DFT results

r2SCAN run on orthorhombic lutetium rhenium carbide (Lu5Re2C7) (space group Cmmm, no. 65) finished: DOS(E_F) (with SOC) = 0.19 per eV per atom
HSE06 run on monoclinic Ca2Si9B36C (space group Cm, no. 8) finished: calculated band gap = 0.0 eV
r2SCAN+rVV10 run on rhombohedral rubidium silver indium chloride (Rb2AgInCl6) (space group R-3, no. 148) finished: electric field gradient V_zz at Rb = 1.02 ×10²¹ V/m², EFG asymmetry parameter η at the Rb site = 0.00, Rb quadrupolar coupling constant C_Q (absolute value) = 3.30 MHz, highest NQR transition frequency for Rb = 1.65 MHz, electric field gradient V_zz at Ag = 0.75 ×10²¹ V/m², EFG asymmetry parameter η at the Ag site = 0.00
r2SCAN+rVV10 run on monoclinic RaTeF (space group C2/m, no. 12) finished: NN Te–Te separation = 2.74 Å, shortest Ra–F bond length = 2.77 Å
r2SCAN+U run on monoclinic bismuth iron oxide (BiFeO3) (space group C2/c, no. 15) finished: second-order elastic constant C44 = 58.4 GPa, second-order elastic constant C55 = 64.4 GPa, second-order elastic constant C66 = 65.8 GPa, second-order elastic constant C15 = 12.9 GPa, second-order elastic constant C25 = -3.3 GPa, second-order elastic constant C35 = 0.2 GPa
r2SCAN+rVV10 run on tetragonal indium tin antimonide (InSn2Sb3) (space group I4/mmm, no. 139) finished: average partial charge on indium by Bader partitioning = 0.47 e, average partial charge on tin by Bader partitioning = 0.37 e, average partial charge on antimony by Bader partitioning = -0.40 e
r2SCAN+rVV10 run on cubic rubidium radium iodide (Rb6RaI8) (space group Fm-3m, no. 225) finished: formation energy = -1.7 eV per atom
r2SCAN+U run on trigonal sodium thallium uranium fluoride (NaTlUF6) (space group P-31c, no. 163) finished: average atomic basin volume of sodium from Bader analysis = 8.3 Å³, average atomic basin volume of thallium from Bader analysis = 33.0 Å³, average atomic basin volume of uranium from Bader analysis = 17.9 Å³, average atomic basin volume of fluorine from Bader analysis = 18.9 Å³
r2SCAN+rVV10 run on orthorhombic NbAsSe3 (space group Pnma, no. 62) finished: formation energy = -0.6 eV per atom
r2SCAN run on tetragonal lanthanum palladium zinc silicide (La2Pd4ZnSi3) (space group P-4m2, no. 115) finished: absorption cross section per unit volume of a small sphere in water from 400 to 700 nm = 24 μm²/μm³, absorption cross section per unit volume of a small sphere in water from 700 to 1350 nm = 7.2 μm²/μm³
r2SCAN run on B11 TiAu (space group P4/nmm) finished: DOS at E_F = 0.51 per eV per atom
r2SCAN run on orthorhombic holmium manganese germanide (HoMnGe) (space group Pnma, no. 62) finished: second-order elastic constant C11 = 169 GPa, second-order elastic constant C12 = 54.2 GPa, second-order elastic constant C13 = 44.7 GPa, second-order elastic constant C22 = 160 GPa, second-order elastic constant C23 = 61.9 GPa, second-order elastic constant C33 = 119 GPa
r2SCAN+U run on triclinic BiCuO5As (space group P-1, no. 2) finished: largest sphere-integrated spin magnetic moment = 0.73 Bohr magnetons
r2SCAN run on monoclinic cobalt ruthenium sulfide (CoRuS4) (space group P21/c, no. 14) finished: Co 3d projected DOS at the Fermi level (states/eV per Co atom) = 0.17, Ru 4d projected DOS at the Fermi level (states/eV per Ru atom) = 0.050, S 3p projected DOS at the Fermi level (states/eV per S atom) = 0.045
r2SCAN run on orthorhombic yttrium scandium chromium boride (YScCr2B8) (space group Pmc21, no. 26) finished: electric field gradient V_zz at Y = -3.19 ×10²¹ V/m², EFG asymmetry parameter η at the Y site = 0.62, electric field gradient V_zz at Sc = -1.32 ×10²¹ V/m², EFG asymmetry parameter η at the Sc site = 0.54, Sc quadrupolar coupling constant C_Q (absolute value) = 7.02 MHz, highest NQR transition frequency for Sc = 1.46 MHz
r2SCAN run on tetragonal lanthanum platinum gallium boride (La2Pt6GaB) (space group I4mm, no. 107) finished: ρλ product along the least favorable axis = 32.2 ×10⁻¹⁶ Ω m²
r2SCAN run on monoclinic GaSrBaGeN (space group P21/m, no. 11) finished: r2SCAN band gap without spin-orbit coupling = 0.10 eV
r2SCAN run on orthorhombic erbium iron germanide (Er3FeGe3) (space group Cmcm, no. 63) finished: average partial charge on erbium by Bader partitioning = 1.46 e, average partial charge on iron by Bader partitioning = -0.25 e, average partial charge on germanium by Bader partitioning = -1.38 e
r2SCAN run on Au4SnSb2 (space group C2/c) finished: DOS at E_F = 0.32 per eV per atom
r2SCAN run on α-Ta3Ge finished: average atomic basin volume of tantalum from Bader analysis = 16.9 Å³, average atomic basin volume of germanium from Bader analysis = 18.5 Å³
HSE06 run on orthorhombic manganese iridium oxide (Mn2IrO6) (space group Pnnm, no. 58) finished: calculated band gap = 0.7 eV
r2SCAN+rVV10 run on monoclinic C4H11N2O6P (space group P21, no. 4) finished: effective electron mass in the b direction = 1.9 mₑ, effective electron mass at 5° to the ab-plane normal = 12 mₑ
r2SCAN+rVV10 run on monoclinic GdBr2Cl (space group C2/m, no. 12) finished: antiferromagnetic ordering temperature = 3.0 K, mean-field ordering temperature = 7.1 K, Curie-Weiss temperature θ_CW = -7.3 K, total magnon bandwidth W_mag = 0.52 meV, max. magnon speed = 0.23 km s⁻¹, smallest spin wave velocity = 0.04 km s⁻¹
r2SCAN+rVV10 run on monoclinic La6Ge2AsSe3 (space group C2/m, no. 12) finished: As quadrupolar coupling constant C_Q (absolute value) = 12.4 MHz, highest NQR transition frequency for As = 6.53 MHz